DFT results

Crystal & System & Functional & Remark & Result \\
\hline
(2×2)-O/Ru(0001) (0.25 ML, hcp hollow) & surface Ru atom (bonded to O and 9 Ru, and to Cl of the adsorbate; 1.1 Å below the adsorbate-free surface's top heavy atom; one of 5 alike) beside reacted Cl2 (split into 2 × Cl (on Ru)), surface coverage 0.99 nm⁻² & r²SCAN ΔSCF on r²SCAN+rVV10 geometries & other products may be lower & E$_{B}$(Ru 3d5/2) (E$_{F}$ = 0, calibrated to one experimental line) 280.23 eV; binding energy offset of the ruthenium 3d5/2 photoemission peak from the substrate's own peak 0.23 eV; initial-state Ru 3d5/2 chemical shift referenced to the substrate signal 0.28 eV; final-state contribution to the Ru 3d5/2 core-level shift relative to the substrate peak -0.05 eV \\
clean (110) surface of RuAl & surface Ru atom (bonded to H, 6 Al and 4 Ru; level with the adsorbate-free surface's top heavy atom; one of 2 alike) beside reacted Ru(EtCp)2 (split into C14H17Ru (on Al and Ru) and H (on Ru)), surface coverage 1.00 nm⁻² & r²SCAN ΔSCF on r²SCAN+rVV10 geometries & its lab check passed, but had no case like this; its calibration, in a metal, may not carry over; other products may be lower & E$_{B}$(Ru 3d5/2) (E$_{F}$ = 0, calibrated to one experimental line) 278.60 eV \\